DFT results

Q: What does HSE06 give for IrInF6 [R-3m]?
A: The computed smallest direct gap is 3.959 eV.

Q: What does HSE12s give for Be2Cd3STe4 [Cm]?
A: The computed smallest direct gap is 2.045 eV.

Task: estimate the r2SCAN+D4 result for oxammite (C2H10N2O5) (+2.4% biaxial strain in the (100) plane).
Answer: computed smallest direct gap 3.815 eV

Task: estimate the r²SCAN result for BaSrAgSb [F-43m].
Answer: computed smallest direct gap 0.805 eV

Q: What does MN12-SX give for Sr3GeO [Pnma]?
A: The computed smallest direct gap is 0.810 eV and the median energy of the optical transitions is 2.791 eV.

Task: estimate the HSE06 result for Cs2NaIrCl6 [Fm-3m].
Answer: computed smallest direct gap 3.124 eV and hole mass (harmonic mean over directions) 2.989 m_e

Task: estimate the HSE06+D3(BJ) result for P2AsSe2 [C2/m].
Answer: computed smallest direct gap 0.795 eV

Q: What does HSE06 give for AlBiCu2Se4 [I-42m] (on the lattice of Cu2TlAlSe4)?
A: The computed smallest direct gap is 1.587 eV.